First-principles data

- TaNbWRu (P4mm): SevenNet-0 (machine-learned potential) G_H 33.91 GPa, polycrystalline Young's modulus (Hill) 96.37 GPa, single-crystal elastic constant C11 251.6 GPa, single-crystal elastic constant C12 199.4 GPa, single-crystal elastic constant C13 191.6 GPa, single-crystal elastic constant C33 201.8 GPa